DFT results

| Formula | Symmetry | Functional | Result |
|---|---|---|---|
| HgCd2Te3(33-1) | Cc, #9 | DFT-r2SCAN | surface energy per unit area 0.23 J m-2 |
| orthorhombic CrVO4 | Cmcm | DFT-HSE06 | theoretical minimum direct band gap 3.98 eV |